{"formula": "scheelite-type HfGeO4", "case": "Zn_Ge center, 1/4 substitution", "xc": "HISS", "theoretical largest gap near E_F [eV]": 4.108, "theoretical energy gap between occupied and unoccupied states [eV]": 2.540, "total spin moment per cell [Bohr magnetons]": 2, "largest single-site spin moment (m_max) [Bohr magnetons]": 0.779}
{"formula": "TiSn3S2Se6", "sg": "P3m1", "xc": "TASK", "theoretical largest gap near E_F [eV]": 0.619, "theoretical energy gap between occupied and unoccupied states [eV]": 0.619}
{"formula": "InGaZnO4", "sg": "R3m", "case": "Sr substituting for In, 1 in 4", "measured": "undoped InGaZnO4 (R-3m): band gap = 3.5 eV (single crystal)", "xc": "BEEF-vdW", "theoretical largest gap near E_F [eV]": 1.574, "theoretical energy gap between occupied and unoccupied states [eV]": 0.000}
{"formula": "K2H2MnOF5", "sg": "P21/m, No. 11", "case": "S_O center, 1/4 substitution", "xc": "DFT-r2SCAN", "remark": "not the ground state; doubtful", "theoretical largest gap near E_F [eV]": 1.192}
{"formula": "AsP", "case": "atomically thin sheet", "xc": "DFT-HSE06", "theoretical largest gap near E_F [eV]": 2.533, "theoretical energy gap between occupied and unoccupied states [eV]": 2.533}
{"formula": "ordered Cd0.5Zn0.5In2O4", "sg": "C2/m, No. 12", "xc": "DD-RSH-CAM", "theoretical largest gap near E_F [eV]": 2.865, "theoretical energy gap between occupied and unoccupied states [eV]": 2.865}
{"formula": "BaLi2CsBr5", "sg": "P4/mmm, No. 123", "xc": "DFT-HSE06", "theoretical largest gap near E_F [eV]": 5.425, "theoretical energy gap between occupied and unoccupied states [eV]": 5.425}
{"formula": "FeLa2NaO6", "sg": "R-3, No. 148", "case": "Sr_La center, 1/6 substitution", "xc": "DFT-HSE06", "theoretical largest gap near E_F [eV]": 2.315, "theoretical energy gap between occupied and unoccupied states [eV]": 0.228, "total spin moment per cell [Bohr magnetons]": 10, "largest single-site spin moment (m_max) [Bohr magnetons]": 2.768}
{"formula": "Ba2H3Br", "sg": "P-3m1, No. 164", "case": "O_H center (12-fold site), with 3.7% oxygen", "xc": "DFT-HSE06", "theoretical largest gap near E_F [eV]": 2.877, "total spin moment per cell [Bohr magnetons]": 1, "largest single-site spin moment (m_max) [Bohr magnetons]": 0.082}
{"formula": "TlCrC2O6", "sg": "R-3", "xc": "DFT-HSE06", "theoretical largest gap near E_F [eV]": 4.447, "theoretical energy gap between occupied and unoccupied states [eV]": 4.447, "largest single-site spin moment (m_max) [Bohr magnetons]": 2.623}
{"formula": "BaH2Ni3V2O10", "sg": "R-3m, No. 166", "case": "Fe_Ni center, 1/6 substitution", "xc": "DFT-r2SCAN", "remark": "not the ground state", "theoretical largest gap near E_F [eV]": 0.960, "theoretical energy gap between occupied and unoccupied states [eV]": 0.082}
{"formula": "Ta2Se9", "sg": "P-1, No. 2", "case": "neutral V_Se center (site 4 of 9), cell size N_atoms = 44", "xc": "rev-vdW-DF2", "remark": "doubtful: the cell, or its vacuum, may be too small for this result", "theoretical largest gap near E_F [eV]": 0.443, "theoretical energy gap between occupied and unoccupied states [eV]": 0.443}
{"formula": "stannite CdCu2SiTe4", "sg": "I-42m, No. 121", "case": "Ag_Cu center, 1/8 substitution", "xc": "HSEsol", "theoretical largest gap near E_F [eV]": 1.184, "theoretical energy gap between occupied and unoccupied states [eV]": 1.184}
{"formula": "ordered HgGe0.5Si0.5P2", "sg": "I-4, No. 82", "case": "Te_P center, 1/20 substitution", "xc": "TASK", "theoretical largest gap near E_F [eV]": 1.261, "theoretical energy gap between occupied and unoccupied states [eV]": 0.000}
{"formula": "Si9C", "sg": "I-4, No. 82", "case": "neutral H_i center, cell size N_atoms = 30", "xc": "LAK", "theoretical largest gap near E_F [eV]": 1.284, "theoretical energy gap between occupied and unoccupied states [eV]": 0.000}
{"formula": "ordered Ga0.8Al0.2As0.2Sb0.8", "sg": "Imm2, No. 44", "xc": "DFT-r2SCAN", "theoretical largest gap near E_F [eV]": 0.603, "theoretical energy gap between occupied and unoccupied states [eV]": 0.603}